| Formula | Theory | Remark | Result |
|---|---|---|---|
| Pd/ZnSe(110) interface | r²SCAN | - | areal energy density of the interface 0.50 J m-2 |
| InxAl1−xAs (x = 0.9375)/Hg0.5Mg0.5S0.25Se0.4375Te0.3125 grown on GaSb(110) | HSE06 + spin-orbit coupling | - | VBM of In0.9375Al0.0625As relative to Hg0.5Mg0.5S0.25Se0.4375Te0.3125 0.626 eV; calculated bandgap of In0.9375Al0.0625As 0.334 eV; calculated bandgap of Hg0.5Mg0.5S0.25Se0.4375Te0.3125 1.255 eV |
| Ni2Si(001) (Pnma) deposited on Ca2Sn(100) (Pnma) | r²SCAN+rVV10 | this method failed a lab check: work of separation | W_sep 2.04 J m-2 |
| BaTiO3(11-20) (R3m) deposited on Bi2Se3(0001) (R-3m) | r²SCAN+rVV10 | - | W_sep 0.30 J m-2; d_min (film–substrate) 2.90 angstrom; interfacial dipole energy -0.10 eV |